Calculated properties

Crystal; Space group; System; Method; Remark; Result
bare (110)-oriented tantalum surface; -; "surface Ta atom (bonded to 10 Ta, and to Si of the adsorbate; level with the adsorbate-free surface's top heavy atom) beside the adsorbed product of the step SiH2Cl2 → SiH2Cl* + Cl*, coverage 0.81 per nm²"; PBEsol ΔSCF on r²SCAN+rVV10 geometries; "its lab check passed, but had no case like this; the product may have lower forms"; "core-level Ta 4f7/2 binding energy (from the Fermi level, calibrated to one measured line) 21.84 eV; core-level Ta 4f7/2 binding-energy shift (relative to the substrate's own line) 0.27 eV"
Cl-exchanged Ge(100)-(2×1):H (one H per dimer atom) with 6.3 H per nm² converted to Cl; -; removal of one surface atom as GeCl(g), 1.28 nm² cell; rev-vdW-DF2//r²SCAN+rVV10; "not checked against measurements; an upper bound"; removal energy (at the easiest site found, with any ligands taken from the surface) 3.93 eV
hexagonal hafnium diboride; P6/mmm; interstitial Li; r²SCAN; -; "Bader charge of Li 0.75 e; magnetic moment of Li 0 μB; relaxation volume 9.5 Å³; shortest Li-B distance 1.87 Å; shortest Li-Hf distance 2.02 Å"
beta-Ga2O3; C2/m; Sb on Ga's site, octahedral Ga site, charge +2; PBEsol (partly with r²SCAN force constants) + T-matrix; "not checked against measurements; the defect's scattering is probably a little low; a charged defect's resonance can depend on the cell's size"; lowest resonant phonon-scattering frequency (sharp or broad, from the scattering phase shifts) 4.4 THz